Simulation summary

When an O vacancy with added N near the interface of amorphous HfO2 on amorphous SiO2 (model 2) (0.3 Å into the amorphous HfO2 from interface 1) is calculated with r2SCAN (remark: one site in one model; a metastable level in HSE06; the glass itself may hold the carrier; a nearby site is lower; a lower state of another sort isn't counted; the same calculation in HSE06 missed its lab check), the +3/+2 CTL referenced to the VBM of amorphous HfO2 is 0.17 eV.
When interstitial O near the interface of amorphous HfO2 on amorphous Al2O3 (5.1 Å into the amorphous Al2O3 from interface 2, bonded to 2 O at charge +2, bonded to 3 Al at charge -2) is calculated with HISS (remark: one site in one model; the defect moves or rebonds away from this site; its depth differs with its charge; the same calculation in HSE06 missed its lab check), the +2/0 CTL referenced to the VBM of amorphous HfO2 is 1.21 eV.